Calculated properties

tetragonal CrHf₂In (P4/mmm)
functional: PBEsol+DMFT
largest lasting moment of a d shell in the paramagnet: 0.348 μB
largest instantaneous moment of a d shell: 1.880 μB
mass enhancement of the quasiparticles: 1.210

epsilon-NTi₂ (P4₂/mnm)
functional: PBEsol+DMFT
largest lasting moment of a d shell in the paramagnet: 0.091 μB
largest instantaneous moment of a d shell: 1.562 μB
mass enhancement of the quasiparticles: 1.181